{"formula": "trigonal AlSi2C2N(01-13) surface", "sg": "P3m1", "xc": "DFT (r2SCAN)", "remark": "may be polar", "surface energy σ [J m-2]": 3.1}
{"formula": "hexagonal Ta2NiAl3", "sg": "P63/mmc", "xc": "r2SCAN, from the Fermi surface", "average plasma frequency [eV]": 3.04}
{"formula": "orthorhombic Hf12Re5Os4Ag5", "sg": "Cmmm", "xc": "DFT (r2SCAN)", "shear elastic modulus [GPa]": 87, "Young's modulus E [GPa]": 224}
{"formula": "tetragonal ScTi3C3N", "sg": "P4/nmm", "xc": "DFT (r2SCAN)", "formation enthalpy [eV/atom]": -1.2}
{"formula": "monoclinic bismuth scandium oxide", "sg": "C2/c", "xc": "hybrid DFT (HSE06)", "calculated minimum direct band gap [eV]": 4.05, "calculated E_g^SOC [eV]": 3.62}
{"formula": "orthorhombic LaTi3TaN5(103) surface", "sg": "Pmmn", "xc": "DFT (r2SCAN)", "surface energy σ [J m-2]": 1.2}
{"formula": "orthorhombic BaLaCuTe3", "sg": "Cmcm", "xc": "DFT (r2SCAN)", "formation enthalpy [eV/atom]": -1.5}
{"formula": "tetragonal ThPd5Cd2", "sg": "I4/mmm", "xc": "DFT (r2SCAN)", "net magnetic moment μ [μ_B/atom]": 0.0}
{"formula": "BiSb", "sg": "R3m", "xc": "r2SCAN+D4", "formation enthalpy [eV/atom]": 0.0}
{"formula": "KLaTa2O7", "sg": "P4122", "case": "(112) surface", "xc": "DFT (PBEsol)", "surface energy σ [J m-2]": 1.1}
{"formula": "orthorhombic Y3GeC(101) surface", "sg": "Pnma", "xc": "DFT (PBEsol)", "surface energy σ [J m-2]": 1.1}
{"formula": "tetragonal Ta3O2(221) surface", "sg": "P4/mmm", "xc": "DFT (r2SCAN)", "work function Φ [eV]": 3.6}
{"formula": "trigonal NaIrSeS", "sg": "P3m1", "xc": "the study of doping limits (r2SCAN+rVV10, against HSE06's band edges)", "p-type doping limit relative to the valence band maximum [eV]": -1.38, "n-type pinning energy below the CBM [eV]": 0.77}
{"formula": "orthorhombic Ba2MnO3", "sg": "Pnma", "xc": "DFT (r2SCAN)", "incompressibility [GPa]": 75}
{"formula": "triclinic Hf6Zr4SnO21", "sg": "P-1", "xc": "hybrid DFT (HSE06)", "calculated minimum direct band gap [eV]": 3.37}
{"formula": "rhombohedral HfMo6S8", "sg": "R-3", "xc": "DFT (r2SCAN)", "net magnetic moment μ [μ_B/atom]": 0.0}
{"formula": "orthorhombic Mg3BeAl4Si4C9", "sg": "Cmcm", "xc": "DFT (r2SCAN)", "electronic dielectric permittivity ε_el (r2SCAN meta-GGA)": 7.27}
{"formula": "ZrSn2O4", "sg": "P21/c", "xc": "the study of doping limits (r2SCAN+rVV10, against HSE06's band edges)", "p-type doping limit relative to the valence band maximum [eV]": 0.38, "n-type pinning energy below the CBM [eV]": -0.02}
{"formula": "PbZn2O4", "sg": "Cmmm", "xc": "r2SCAN+U", "mass density [g/cc]": 7.77, "ΔE vs. competing phases [meV atom⁻¹]": 220}
{"formula": "tetragonal ThZrSb(111) surface", "sg": "P4/nmm", "xc": "DFT (r2SCAN)", "surface energy σ [J m-2]": 1.3}
{"formula": "Ca8Gd15AuO32", "sg": "C2/m", "xc": "hybrid DFT (HSE06)", "calculated electronic band gap [eV]": 3.8}
{"formula": "monoclinic Pt2Cu", "sg": "C2/m", "xc": "r2SCAN+rVV10", "incompressibility [GPa]": 246}
{"formula": "MgAlBO4", "sg": "P1", "xc": "DFT (r2SCAN)", "mass density [g/cc]": 3.47, "ΔE vs. competing phases [meV atom⁻¹]": 16, "cohesive energy [eV/atom]": 6.28, "measured": "MgAlBO4 (sinhalite, Pnma): density = 3.48 g/cm³ (single crystal)"}
{"formula": "triclinic Mn15Si8O32", "sg": "P1", "xc": "r2SCAN+U", "incompressibility [GPa]": 123}
{"formula": "BaBi2Ru8O24", "sg": "P21/m", "xc": "r2SCAN+rVV10", "remark": "with spin-orbit coupling", "ΔE vs. competing phases [meV atom⁻¹]": 41}
{"formula": "rhombohedral NaSr3SbO6", "sg": "R-3c", "xc": "BEEF-vdW", "mass density [g/cc]": 5.00}
{"formula": "orthorhombic RbTa7Mo2N10", "sg": "Amm2", "xc": "r2SCAN+rVV10", "degree of elongation of the equilibrium particle shape": 1.14, "Wulff shape flatness": 19.13, "dominant facet family's share of the equilibrium crystal shape (ECS) area [%]": 92, "surface energy weighted by Wulff facet area fractions [J m-2]": 0.33, "sphericity of the Wulff shape": 0.29}
{"formula": "monoclinic HgCo3Si4O11Cl2", "sg": "Cm", "xc": "r2SCAN+U+rVV10", "average volume per atom [Å³ per atom]": 13}
{"formula": "orthorhombic BaLa7As6SeS", "sg": "Pmmm", "xc": "r2SCAN+rVV10", "average volume per atom [Å³ per atom]": 30}
{"formula": "monoclinic PtTe8", "sg": "C2/m", "xc": "r2SCAN+rVV10", "mass density [g/cc]": 7.22, "ΔE vs. competing phases [meV atom⁻¹]": 35, "cohesive energy [eV/atom]": 3.01}
{"formula": "KSc4Zr6C9F2", "sg": "R-3m", "xc": "r2SCAN+rVV10", "average volume per atom [Å³ per atom]": 13}
{"formula": "rhombohedral AlMoO3(0001) surface", "sg": "R-3", "xc": "r2SCAN+U", "surface energy σ [J m-2]": 1.8}